Calculated properties

r²SCAN run on MnRh₅Zn₄ [P4/mmm, no. 123] finished: volume = 13.4 Å^3/atom